[PBEsol on HSE06 geometries] beta-Si3N4 [P63/m, #176], defect pair of P at the Si position and O at the N position, charge -1, spin 1/2, on the N site with 3 Si at a mean 1.73 Å, about C1 symmetry, nucleus: N with 2 Si at 1.64 to 1.65 Å, 2.45 Å from the atom with the most spin (remark: this charge is never the stable one): isotropic ¹⁴N hyperfine coupling a = 30.7 MHz, axial ¹⁴N hyperfine coupling b (A∥ = a + 2b) = 4.33 MHz, quadrupole coupling eQVzz/h of ¹⁴N = -1.30 MHz, net spin on the atom (in its Voronoi cell) = 0.102 electrons